Calculated properties

Compound; Symmetry; Case; Functional; Remark; Result; measured
Li4HF3; Pm-3m; +2.25% [110]/[001] shear strain; DFT (r2SCAN); -; computed minimum direct band gap 7.866 eV; -
In2AuTi; P4/mmm; uniaxial strain ∥ [001]: -3.6%, transverse dimensions constant; DFT (r2SCAN); without LO-TO splitting; top zone-centre optical mode 245 cm⁻¹; -
KRbIn2As2O; Cm; -; hybrid DFT (HSE06); -; volume per atom 27.2 Å3/atom; -
Mg3PbSe2Te2; Amm2; -; GW (G0W0 from HSE06); -; computed minimum direct band gap 3.351 eV; -
LaO2; C2/m; -; MS0; -; computed minimum direct band gap 4.398 eV; -
CoMn; Pm-3m; (110) biaxial strain, ε = +3.6%; DFT (r2SCAN); -; "DOS within ~0.2 eV of EF 0.803 states/eV per atom; Fermi velocity averaged over the Fermi surface 3.422 10⁵ m/s; spin polarisation near the Fermi level 75.91 %; largest atomic spin magnetic moment 3.163 μ_B; E_strained − E_unstrained 33.29 meV atom⁻¹; mean in-plane stress σ∥ (positive = tensile) 11.85 GPa"; -
chalcopyrite silver aluminium telluride; -; -; MVS; -; computed bandgap 2.68 eV; band gap 2.27 eV
WGe; P4/nmm; -; DFT-LDA; -; volume per atom 14.8 Å3/atom; -
PtHfSr2O6; C2/m; (001) biaxial strain, ε = +1.5%; DFT (PBEsol); -; volume per atom 13.0 Å3/atom; -
InGa2Al2N5; Cm; -; hybrid DFT (HSE06); -; computed bandgap 2.82 eV; -
IrFeLaSi2; I-4m2; -; DFT (r2SCAN); -; lowest zone-centre optic mode frequency (negative when imaginary) 126.1 cm⁻¹; -
lutetium tantalate; Cmcm; -; hybrid DFT (HSE06); -; computed minimum direct band gap 6.077 eV; -